DFT results

[PBEsol] Li₂CdSiSeS₂Te [P1]: alloy formation enthalpy from the Cm parent compounds Li₂CdSiSe₃Te and Li₂CdSiS₃Te = -3.191 meV per atom